Calculated properties

formula & space group & system & method & DOS within ~0.2 eV of EF [states/eV per atom] \\
\hline
PbVCSn & P3m1 & at 12 gigapascals & DFT-PBE & 0.754 \\
LaPtSn & P-62m & - & DFT-PBEsol & 0.294 \\